Calculated properties

Within r2SCAN meta-GGA, PO$_2$F in P2$_1$2$_1$2$_1$, orthorhombic is found to have a powder d of 0.06 pm/V, a largest d with pump and harmonic polarised alike of 0.08 pm/V and a Miller ratio of 0.025 pm/V.